1. CePt (space group Cmcm): SCAN spin moment of Ce 0.66 μB